First-principles data

DFT (r2SCAN) gives Li₂RbBr₂Cl in Imm2 a volume of 26.1 Å³/atom.
r²SCAN+SOC predicts that a neutral Sr-on-Zn antisite in SrPtZn in P4/nmm (24-atom cell) has a density of states within about 0.4 eV of the Fermi level of 0.349 states/eV per atom.
DFT-PBEsol gives a thin (110)-oriented layer of MnSc₂Mg₂S₆ (around 10 Å in thickness, indices relative to the ordered structure's axes, outermost S exchanged for Te) a mean distance to the nearest neighbour of 2.483 Å, a height between the outermost atoms of 10.83 Å and a distance from a replaced site to the nearest atom of the rest of the film of 2.757 Å.
DFT-PBEsol gives YSc2PtGa3Ge2 in Amm2 a lowest optical phonon at the zone centre (negative if imaginary) of 80.67 cm⁻¹.
MACE-MPA-0 (machine-learned potential) predicts that the (100) surface plane of Ga₅N₂P₃ in Imm2 (5.4 Å thick film) has a surface energy of 0.68 J/m2.
DFT (r2SCAN) gives the (001) surface plane of CdBaS₂ in Pnma (13.8 Å thick film) (remark: doubtful: it includes the strain energy of another functional's geometry) a surface energy of 0.57 J/m2.
PET-MAD-S 1.6+D3(BJ) (machine-learned potential) predicts that Te substituting for Se (site 7 of 8) in HfZr2TiSe8 in P3m1 (1 in 32) has a substitution energy of 0.84 eV.
PET-OMat-S (machine-learned potential) gives boron replacing carbon (site 1 of 4) in ordered Ge₁.₇₅Si₁.₂₅C in P1 (1 out of 8) a substitution energy of -1.18 eV.
PET-OMat-S (machine-learned potential) predicts that Co₄MnTi₃ in Im3̄m has a formation energy of -0.35 eV/atom.
DFT (r2SCAN) gives arsenic replacing bismuth in indium bismuthide in P4/nmm (1 out of 16) (remark: doubtful: it relaxed to a cell whose proportions differ from the given one's by over 8%) a substitution energy of 0.00 eV.
DFT (LDA) predicts that a 2D sheet of AlNaP₂Se₆ in C2 (3 monolayers) has an electron affinity of 4.33 eV.
SCAN+rVV10 predicts that a neutral missing tellurium atom (site 1 of 4) in Sc₅RbTe₈ in C2/m (28-atom supercell) (remark: doubtful: the moment doesn't fit the electron count, so bands are partly filled on this k-mesh) has a net spin moment of the cell of 1.335 μB and a largest spin moment on one atom of 0.194 μB.
DFT (r2SCAN) gives zirconium replacing platinum in Pt₃V in Pm3̄m (1 out of 24) (remark: doubtful: it includes the strain energy of another functional's geometry) a substitution energy of -1.04 eV.
mBEEF predicts that the (001) surface plane of SnPt₈ in I4/mmm (7.9 Å thick film) has a work function of 5.57 eV.
DFT (LDA) predicts that Sb substituting for Te (site 3 of 4) in MgCd5S2Te4 in P3m1 (1 in 12) (remark: doubtful: the moment doesn't fit the electron count, so bands are partly filled on this k-mesh) has a net spin moment of the cell of 0.538 μB and a largest spin moment on one atom of 0.190 μB.
hybrid DFT (HSE06) predicts that the (110) surface plane of SnHfS₃Se in Imm2 (5.2 Å thick film) has a mean distance to the nearest neighbour of 2.415 Å, a distance between the film's outermost nuclei of 3.790 Å and a shortest distance between two atoms of 2.369 Å.